1. PbSb2O6(10-11)/Ta3N5(001) interface: r²SCAN+rVV10 with HSE06 band edges valence band offset of PbSb2O6 with respect to Ta3N5 -1.27 eV, conduction band offset of PbSb2O6 with respect to Ta3N5 -0.293 eV
2. Gd2O3(110)/SrTiO3(110): r²SCAN+rVV10 ideal work of separation 1.30 J/m2, d_min (film–substrate) 2.27 Å, interface dipole Δ -0.442 eV
3. Au(111)/Ag2O3(010), lattice match 2: r²SCAN+rVV10 (remark: this method failed a lab check: work of separation) ideal work of separation 1.99 J/m2
4. cubic CdSe(110)/tetragonal HfO2(100) interface: r²SCAN+rVV10 with HSE06 band edges valence band offset of CdSe with respect to HfO2 1.94 eV, conduction band offset of CdSe with respect to HfO2 -2.97 eV
5. Im-3m W(110) on P63/mmc NiSb(10-10), fit 2: r²SCAN+rVV10 ideal work of separation 2.94 J/m2, d_min (film–substrate) 2.50 Å, contact potential difference Φ(W) − Φ(NiSb) 0.390 eV
6. Bi3Se4(0001)/SiC(110) (F-43m): r²SCAN+rVV10 (remark: this method failed a lab check: work of separation) ideal work of separation 1.76 J/m2
7. Ag(110)/Ga2AsP(100) [zincblende (110)] stack: r²SCAN+rVV10 with HSE06 band edges (remark: this method failed a lab check: a barrier's change between two metals on one substrate) n-SBH 1.14 eV, p-SBH 0.620 eV
8. BP(110)/BaSe(100), lattice match 2: r²SCAN+rVV10 ideal work of separation 0.506 J/m2, d_min (film–substrate) 2.18 Å, interface dipole Δ 1.54 eV
9. MgWO4(010)/Ge(111) interface: r²SCAN+rVV10 with HSE06 band edges valence band offset of MgWO4 with respect to Ge -4.13 eV, conduction band offset of MgWO4 with respect to Ge 0.0103 eV
10. body-centered cubic elemental lithium: r²SCAN formation energy 0.00 eV/atom
11. Fm-3m Xe(100) on I222 Ag2BaSnS4(001): r²SCAN+rVV10 with HSE06 band edges valence band offset of Xe with respect to Ag2BaSnS4 -3.00 eV, conduction band offset of Xe with respect to Ag2BaSnS4 2.65 eV
12. vertical SrFI/CdI2 heterostructure of monolayers: r²SCAN+rVV10 interlayer binding energy per unit area 8.64 meV/Å^2, interlayer separation 3.85 Å, interface dipole Δ -0.0102 eV
13. Sn(100) on top of ZnTiO3(10−14): r²SCAN+rVV10 interface spacing 2.13 Å
14. Fm-3m Al(111) on R-3 In6WO12(0001): r²SCAN+rVV10 d_min (film–substrate) 1.86 Å, interface dipole Δ -0.0505 eV
15. P4/nmm NdSF(001) on Pnma AlO2H(100): r²SCAN+rVV10 ideal work of separation 0.358 J/m2, d_min (film–substrate) 2.03 Å, interface dipole Δ 0.391 eV
16. Sr2NBr(10-11)/hexagonal MoTe2(0001), lattice match 2: r²SCAN+rVV10 ideal work of separation 0.288 J/m2, d_min (film–substrate) 3.40 Å, interface dipole Δ -0.730 eV
17. Fd-3m Mg2GeO4(111) on R-3 CrCl3(0001): r²SCAN+rVV10 ideal work of separation 0.391 J/m2, d_min (film–substrate) 2.56 Å, interface dipole Δ -0.166 eV
18. SiSe in Cmc21: HSE06 calculated electronic band gap 1.02 eV
19. Fm-3m Au(110) on F-43m CuBr(110): r²SCAN+rVV10 d_min (film–substrate) 2.68 Å, interface dipole Δ 0.0449 eV
20. Hf5Te4(100)/cubic CdS(110): r²SCAN+rVV10 d_min (film–substrate) 2.61 Å, interface dipole Δ -1.23 eV
21. HfSiO4(100)/AgInSe2(101): r²SCAN+rVV10 ideal work of separation 0.444 J/m2, d_min (film–substrate) 2.22 Å, interface dipole Δ -0.0374 eV
22. P-6m2 NbN(10-10) on Cmcm LaRh(111), fit 3: r²SCAN+rVV10 ideal work of separation 2.38 J/m2, d_min (film–substrate) 2.00 Å, contact potential difference Φ(NbN) − Φ(LaRh) 2.35 eV
23. interface of ZnxMg1−xSe (x = 0.75) with ZnSe on a (001) ZnSe substrate: HSE06+SOC conduction band offset of ZnSe with respect to Zn0.75Mg0.25Se -0.0308 eV, valence band offset of Zn0.75Mg0.25Se with respect to ZnSe -0.189 eV, calculated energy gap of Zn0.75Mg0.25Se 2.54 eV, calculated energy gap of ZnSe 2.32 eV
24. Ca3WO6(10-1)/Si(100), lattice match 3: r²SCAN+rVV10 ideal work of separation 1.58 J/m2, d_min (film–substrate) 1.68 Å, interface dipole Δ -1.45 eV